DFT results

According to the learned potential PET-MAD (on structures that the potential relaxed and DFT didn't), CaRhBi (P-62m) (ion: Ca, by: vacancy) has an Em for Ca vacancy migration (ML potential) of 1.44 eV and a Ca vacancy migration barrier for 3D diffusion (machine-learning potential) of 2.72 eV.